NaMgH3 (sodium magnesium hydride) (space group R-3c) by r2SCAN → magnetic moment 0.00 μB/atom
Tl4VO5 (space group P3), no spin by r2SCAN → formation energy -1.41 eV/atom
V3SeI7 (space group P3m1) by HSE06 → calculated band gap 1.10 eV
Cs2LiAlCl6 (space group Fm-3m) by r²SCAN+rVV10 → magnetic moment 0.00 μB/atom
Cu2MnGa (space group Fm-3m) by r2SCAN → bulk modulus 129 GPa
Li4GeO4 (lithium orthogermanate) (space group C2/c) by r2SCAN → formation energy -2.07 eV/atom
Ba2RhIrN2 (space group P42/mnm) by HSE06 → calculated band gap 0.00 eV
CsNiAs (space group Pnma) by r2SCAN → magnetic moment 0.00 μB/atom
FeSI (space group I212121) by r²SCAN+rVV10 → formation energy -0.33 eV/atom
RuV(BO3)2 (space group R-3) by r²SCAN+U → density 4.92 g/cm³, energy above competing phases 35 meV/atom
RbZnBr3 (space group Pm-3m) by r2SCAN → density 4.48 g/cm³, energy above competing phases 102 meV/atom, cohesive energy 2.60 eV/atom
Rb2Na8O5 (space group I4/mmm) by PBE → volume 16.3 Å³/atom
BaMnP2 (space group Imm2) by r2SCAN → volume 23.3 Å³/atom
Li4AgI5 (space group I-4) by PBE → magnetic moment 0.00 μB/atom
Na2Ga2SnS6 (space group I-42d) by r²SCAN+rVV10 → volume 24.1 Å³/atom
U4ZrTi (space group Pmmm) by PBE → magnetic moment 0.00 μB/atom
Li5Mn2P4 (space group I-4) by r2SCAN → density 2.32 g/cm³, cohesive energy 3.13 eV/atom, states at Fermi level 0.261 per eV per atom
LaSeBr (space group P2_1/c) by an optimally tuned hybrid (PBE-based, with a spin-orbit correction) → calculated excess of the least direct gap over the band gap, by the optimally tuned hybrid 0.03 eV
Ba2TaIrSe6 (space group Pnnm) by HSE06 → calculated least direct gap 1.01 eV
Sc3TiAs4 (space group P4/mmm) by r2SCAN → volume 19.6 Å³/atom
NaMgAs (space group P4/nmm) by HSEsol → calculated least direct gap 1.78 eV, density 3.00 g/cm³, energy above competing phases -97 meV/atom
Cu2GaTe2I (space group I-4m2) by r²SCANh → magnetic moment 0.00 μB/atom
Cu3VTe2Se2 (space group Cmm2) by HSE06 → calculated band gap 1.25 eV
SbO(PO4) (space group C2/c) by PBE → calculated band gap 2.56 eV
vacancy-ordered double perovskite cesium hexachlorostannate (space group Fm-3m) by HSE06 → calculated least direct gap 4.04 eV [measured: band gap = 3.9 eV (vacancy-ordered double perovskite)]
Rb2ReBr6 (space group Fm-3m) by r²SCAN+rVV10 → magnetic moment 0.00 μB/atom
AlPS4 (aluminum thiophosphate) (space group I222) by HSE06 → calculated least direct gap 3.75 eV
La3CBr5 (space group C2/c) by r²SCAN+rVV10 → calculated band gap 2.44 eV
Y2RuZn3 (space group R-3m), compare: mixture by PBE against the same mixture → energy in PBE above the mixture of its competing phases 2 meV per atom
FeMoO4Cl (space group P4/nmm) by r²SCAN+U → formation energy -1.70 eV/atom
MgSc2Cl6 (space group Fdd2) by a study of an altermagnet's splitting in HSE06 (with r²SCAN's k-mesh correction) → mean altermagnetic splitting in HSE06 0.122 eV
Pt2SeS (space group P-4m2) by HSE06 → calculated least direct gap 1.47 eV